First-principles data

compound, symmetry, case, theory, remark, result
IrAl, Pm-3m, "free-standing 3.03 nm thick (111) film, 35 atomic layers, both faces Al-terminated", r²SCAN, -, density of states at the Fermi level 0.191 states/(eV atom)
fragmentation CHCHCHC(a) → CHCHC(a) + CH(a) on (210)-oriented HfSi with silicon termination (axis convention b < c < a), -, -, rev-vdW-DF2, not checked against measurements, reaction energy (each species adsorbed separately) 0.25 eV
a-SiO2 on a-InGaZnO4, -, O atom (bonded to 1 Sn at 1.92 Å and 2 In at 2.15 to 2.18 Å; bonded to the added Sn; 1.1 Å into the amorphous InGaZnO4 from the interface) at Sn on Ga's site with added H (charge +2; 3.1 Å into the amorphous InGaZnO4 from the interface) in a stack, r2SCAN ΔSCF on HSE06 geometries, atoms' shifts narrowly missed their lab check; one small model of the interface, core-level O 1s binding-energy shift (relative to the mean line inside the amorphous InGaZnO4 without the defect) 0.74 eV
XeF2 on 2×1-reconstructed Si0.5Ge0.5(100) with both atoms of each dimer capped by one Cl, -, "coverage 0.82 × 10¹⁴ cm⁻², molecular state", r2SCAN+rVV10, "one random arrangement of the alloy; at best metastable, as a reacted form is lower in r2SCAN+rVV10", deformation energy of the surface 0.12 eV; deformation energy of the adsorbate 0.03 eV; interaction energy of the deformed adsorbate and surface -0.58 eV; nonlocal dispersion term of the adsorption energy -0.24 eV; zero-point energy change on adsorption 0.02 eV; highest harmonic wavenumber of the adsorbate 545 cm-1
clean (110) surface of tungsten, -, "reaction [C4H10O3P]H* + Hf(NEtMe)4 → [C4H10O3P]Hf(NEtMe)3* + HNEtMe (Hf(NEtMe)4 = tetrakis(ethylmethylamido)hafnium) at a full inhibitor layer of butylphosphonic acid (bound by BuPO3H2 → PC4H10O3* + ½ H2; 5.4 per nm²), cell footprint 1.48 nm², gas pressure set to 10 Pa", transition-state theory on r2SCAN+rVV10, "not checked against measurements; from a constrained structure, not a true saddle; the final products' energy is unknown; with estimated vibrations", "log10 of the net rate per site in s⁻¹, ignoring competing reactions (150 °C) -67.7; log10 of the net rate per site in s⁻¹, ignoring competing reactions (250 °C) -56.2; log10 of the net rate per site in s⁻¹, ignoring competing reactions (350 °C) -48.3"
a-InGaZnO4 cooled at a rate of 270 × 10¹² K/s, -, "O atom (bonded to 2 In and 2 Ga; 2.66 Å from the defect) at an O vacancy holding one H (charge +1; as H on metal; the missing O was bonded to 1 In and 3 Zn; nearest metals Zn at 1.9 Å, Zn at 2.3 Å, In at 2.6 Å, Zn at 2.9 Å and Ga at 3.2 Å)", r²SCAN, "not checked against measurements; a learned potential made the glass; includes a lasting rearrangement of the glass; without the cell's charged background, about 0.2 eV higher per unit of positive charge; with the core hole its sign may differ", initial-state O 1s binding-energy shift (relative to its element's mean in the defect-free film) 0.29 eV; initial-state O 1s binding-energy shift (relative to the same atom without the defect) -0.15 eV
3C-SiC, F-43m, "Mo on Si's site, neutral, 2 unpaired electrons", r²SCAN, -, on-site force constant of Mo (in any direction) 21.7 eV/Å²
CH3CH(CH3)O adlayer on the Si/Ti-terminated C54-TiSi2(131) surface (a < b < c), -, 1.11 nm² surface supercell, r2SCAN+rVV10//rev-vdW-DF2, not checked against measurements, "mean formation energy per adsorbate (0.9 per nm², against CH4(g), H2O(g) and H2(g)) 0.38 eV; mean formation energy per adsorbate (1.8 per nm², against CH4(g), H2O(g) and H2(g)) 0.35 eV; mean formation energy per adsorbate (2.7 per nm², against CH4(g), H2O(g) and H2(g)) 0.32 eV; mean formation energy per adsorbate (3.6 per nm², against CH4(g), H2O(g) and H2(g)) 0.48 eV; mean formation energy per adsorbate (4.5 per nm², against CH4(g), H2O(g) and H2(g)) 0.70 eV; mean formation energy per adsorbate (5.4 per nm², against CH4(g), H2O(g) and H2(g)) 0.99 eV"
gaseous SnH2(OH2), -, name: aquadihydridotin, ωB97X-D3(BJ), -, Sn-H distance (center to ligand) 1.776 Å; Sn-O distance 2.466 Å; H-Sn-H angle 91 degrees; H-Sn-O angle 81 degrees
Cu substituting for Si at the Σ5 (001) twist grain boundary in diamond-cubic Si, -, "most stable site, charge 0, one solute atom per 1.48 nm²", r²SCAN, -, shortest Cu-Si distance from the solute 2.27 Å; Bader charge of the Cu solute -0.36 e; Hirshfeld magnetic moment of the Cu solute 0.11 μB; Voronoi volume of the Cu solute 16.5 Å³
vacuum-separated ZrO2 (100) slab containing 6 cation planes and constructed from the non-centrosymmetric orthorhombic structure (space group Pca2_1), -, "P ∥ c, 2 × (O → NH) per face, 26 Å² cell", r2SCAN+rVV10, the same calculation in HSE06 missed its lab check; sensitive to the arrangement of H; the k-mesh can miss a band edge, "ionisation energy (from the bulk band edge, mean of both faces) 5.93 eV"
gaseous C2H3, -, name: vinyl radical, r2SCAN-D4//ωB97X-D3(BJ), not checked against measurements, vertical ionization energy 9.72 eV; vertical electron affinity -0.05 eV; anion vertical detachment energy 0.96 eV